Within GGA-PBEsol, rhombohedral Na₂CrO₄ in #148 (under biaxial strain of -1% in the (0001) plane) is found to have a calculated lowest direct bandgap of 2.940 eV.